Calculated properties

formula  space group  system  method  result
Fe4Co2SnSi  P-4m2  Ge_{Sn}, 25% Ge substitution  PBEsol  DOS within ~0.4 eV of EF 0.695 states/eV per atom; degree of spin polarisation around EF -9.60 %; total spin moment per cell 39.97 μ_B; max. atomic spin moment ms 2.741 μ_B
Hf2Zr6CN7  P-1  -  PBEsol  DOS within ~0.4 eV of EF 0.304 states/eV per atom
Sc4Rh7Ge6  Im-3m  Al substituting for Ge, 1 in 12  r²SCAN  DOS within ~0.4 eV of EF 0.422 states/eV per atom
Hf4NbMoC5N  P1  -  HSE06  DOS within ~0.4 eV of EF 0.306 states/eV per atom; E_mix (ref. Hf4NbMoN6 and Hf4NbMoC6, both Amm2) -5.604 meV atom⁻¹